{"formula": "tetragonal Pd6GaAl", "sg": "No. 123", "xc": "r²SCAN", "imaginary part of the interband dielectric function at 0.5 eV": 53, "imaginary part of the interband dielectric function at 0.75 eV": 28, "imaginary part of the interband dielectric function at 1 eV": 23, "imaginary part of the interband dielectric function at 1.25 eV": 26, "imaginary part of the interband dielectric function at 1.5 eV": 24, "imaginary part of the interband dielectric function at 2 eV": 33}
{"formula": "tetragonal Ru2ZrGa", "sg": "No. 123", "xc": "r²SCAN", "imaginary part of the interband dielectric function at 3 eV": 17, "imaginary part of the interband dielectric function at 5 eV": 15}
{"formula": "rhombohedral Sc4Zn2InGa", "sg": "No. 166", "xc": "r²SCAN", "imaginary part of the interband dielectric function at 3 eV": 13, "imaginary part of the interband dielectric function at 5 eV": 7.8}
{"formula": "Sc6SbAs2Se3", "sg": "C2/m", "xc": "r²SCAN", "imaginary part of the interband dielectric function at 3 eV": 9.0, "imaginary part of the interband dielectric function at 5 eV": 9.0}
{"formula": "orthorhombic Pd5Cd", "sg": "No. 65", "xc": "r²SCAN", "imaginary part of the interband dielectric function at 3 eV": 9.6, "imaginary part of the interband dielectric function at 5 eV": 5.1}
{"formula": "hexagonal Sr2Pd3Zn", "sg": "No. 194", "xc": "r²SCAN", "imaginary part of the interband dielectric function at 3 eV": 11, "imaginary part of the interband dielectric function at 5 eV": 4.4}
{"formula": "tetragonal CaHg4F12", "sg": "No. 139", "xc": "r²SCAN", "imaginary part of the interband dielectric function at 0.5 eV": 4.1, "imaginary part of the interband dielectric function at 0.75 eV": 3.6, "imaginary part of the interband dielectric function at 1 eV": 1.0, "imaginary part of the interband dielectric function at 1.25 eV": 0.55, "imaginary part of the interband dielectric function at 1.5 eV": 0.26, "imaginary part of the interband dielectric function at 2 eV": 0.40}
{"formula": "hexagonal Zn3Ga3Sn", "sg": "No. 194", "xc": "r²SCAN", "imaginary part of the interband dielectric function at 3 eV": 8.6, "imaginary part of the interband dielectric function at 5 eV": 1.9}
{"formula": "hexagonal HfMo2", "sg": "No. 194", "xc": "r²SCAN", "imaginary part of the interband dielectric function at 3 eV": 21, "imaginary part of the interband dielectric function at 5 eV": 11}
{"formula": "SrPdPtBi2", "sg": "P21/m", "xc": "r²SCAN+rVV10", "imaginary part of the interband dielectric function at 0.5 eV": 73, "imaginary part of the interband dielectric function at 0.75 eV": 43, "imaginary part of the interband dielectric function at 1 eV": 25, "imaginary part of the interband dielectric function at 1.25 eV": 20, "imaginary part of the interband dielectric function at 1.5 eV": 18, "imaginary part of the interband dielectric function at 2 eV": 10}
{"formula": "hexagonal Sc3Ru3As2P", "sg": "No. 189", "xc": "r²SCAN", "imaginary part of the interband dielectric function at 0.5 eV": 9.2, "imaginary part of the interband dielectric function at 0.75 eV": 8.8, "imaginary part of the interband dielectric function at 1 eV": 10, "imaginary part of the interband dielectric function at 1.25 eV": 12, "imaginary part of the interband dielectric function at 1.5 eV": 15, "imaginary part of the interband dielectric function at 2 eV": 20}
{"formula": "RhPt2Zn3", "sg": "P4/mmm", "xc": "r²SCAN", "imaginary part of the interband dielectric function at 0.5 eV": 47, "imaginary part of the interband dielectric function at 0.75 eV": 39, "imaginary part of the interband dielectric function at 1 eV": 30, "imaginary part of the interband dielectric function at 1.25 eV": 28, "imaginary part of the interband dielectric function at 1.5 eV": 26, "imaginary part of the interband dielectric function at 2 eV": 19}
{"formula": "fluorite-type PuH2", "xc": "r²SCAN", "imaginary part of the interband dielectric function at 0.5 eV": 12, "imaginary part of the interband dielectric function at 0.75 eV": 8.6, "imaginary part of the interband dielectric function at 1 eV": 9.9, "imaginary part of the interband dielectric function at 1.25 eV": 21, "imaginary part of the interband dielectric function at 1.5 eV": 15, "imaginary part of the interband dielectric function at 2 eV": 9.2}
{"formula": "hexagonal DyCuGe", "sg": "No. 186", "xc": "r²SCAN", "imaginary part of the interband dielectric function at 3 eV": 8.5, "imaginary part of the interband dielectric function at 5 eV": 10}
{"formula": "tetragonal Sc5Ni4Pt", "sg": "No. 123", "xc": "r²SCAN", "imaginary part of the interband dielectric function at 0.5 eV": 13, "imaginary part of the interband dielectric function at 0.75 eV": 17, "imaginary part of the interband dielectric function at 1 eV": 14, "imaginary part of the interband dielectric function at 1.25 eV": 8.0, "imaginary part of the interband dielectric function at 1.5 eV": 7.1, "imaginary part of the interband dielectric function at 2 eV": 6.3}
{"formula": "Ba2MgAu2", "sg": "Ibam", "xc": "r²SCAN", "imaginary part of the interband dielectric function at 0.5 eV": 62, "imaginary part of the interband dielectric function at 0.75 eV": 38, "imaginary part of the interband dielectric function at 1 eV": 27, "imaginary part of the interband dielectric function at 1.25 eV": 22, "imaginary part of the interband dielectric function at 1.5 eV": 19, "imaginary part of the interband dielectric function at 2 eV": 13}